Calculated properties

| Compound | Space group | Case | Functional | Remark | Average phonon-defect scattering rate at 1.5 THz due to force-constant changes only [ns⁻¹] | Average phonon-defect scattering rate at 2 THz due to force-constant changes only [ns⁻¹] | Average phonon-defect scattering rate at 3 THz due to force-constant changes only [ns⁻¹] | Average phonon-defect scattering rate at 4 THz due to force-constant changes only [ns⁻¹] | Average phonon-defect scattering rate at 6 THz due to force-constant changes only [ns⁻¹] | Average phonon-defect scattering rate at 8 THz due to force-constant changes only [ns⁻¹] |
|---|---|---|---|---|---|---|---|---|---|---|
| cubic BAs | F-43m | Fe on B's site, neutral, 1 unpaired electron, 1e20 defects/cm³ | HSE06 (partly with r2SCAN force constants) + T-matrix and Boltzmann transport | the same calculation in r2SCAN missed its lab check; leaves out scattering by the defect's spin or reorientation; rough, as its spin state depends on the k-points | 530 | 320 | 67 | 100 | 83 | 73 |